TiCrC (space group R3m), neutral C vacancy, 36-atom cell
functional: MS1
DOS within ~0.4 eV of E_F: 0.761 states/eV per atom